Simulation summary

compound; space group; case; functional; remark; result
KAg2PO4; I-42m; -; DFT (PBEsol); -; me* 0.39 m_e
ZrNi5; Cmmm; +1.6% uniaxial strain along [010], other dimensions held; HSE06 hybrid DFT; without LO-TO splitting; maximum zone-center phonon frequency (no LO-TO splitting) 246 cm^-1
ordered W0.5Mo0.5Ru; I4/mmm; -; HSE06 hybrid DFT; -; calculated band gap Eg 0.0 eV
InB3P2Sb2; C2; -; DFT (PBEsol); -; bulk modulus 103 GPa
RbTlCu2I4; I222; -; SevenNet-0 (machine-learned potential); -; formation energy per atom -0.7 eV/atom
Sc6InN7; R-3; -; DFT (PBEsol); -; "stiffness matrix element C13 100.3 GPa; stiffness matrix element C33 421.6 GPa; stiffness matrix element C44 141.5 GPa; Poisson's ratio from the Hill-averaged bulk and shear moduli 0.211; longitudinal wave speed cL in a polycrystal 8.962 km/s; S-wave velocity of the polycrystalline material 5.423 km/s"
TiZrTa2Ge2; I4mm; -; HSE12s; -; calculated band gap Eg 0.0 eV
GaAl4As2N3; C2; -; DFT (PBEsol); -; lowest zone-center optical phonon frequency (negative if imaginary) 128.5 cm^-1
Nb4PdAg; Cmmm; lattice parameters set to Zr4PdAg values; HSE06 hybrid DFT; -; lowest zone-center optical phonon frequency (negative if imaginary) -261.8 cm^-1
NaSrZnBi; F-43m; on the lattice of NaSrHgBi; vdW-DF2; without LO-TO splitting; maximum zone-center phonon frequency (no LO-TO splitting) 103 cm^-1
Mn2CoAl; F-43m; -1.5% biaxial strain parallel to (110); r2SCAN meta-GGA; doubtful: the run may have ended in a false, metastable or unconverged electronic or spin state; highest spin magnetic moment among all atomic sites 3.642 Bohr magnetons
CuScSe2; P3m1; -; HSE06 hybrid DFT; -; volume 26 Å3/atom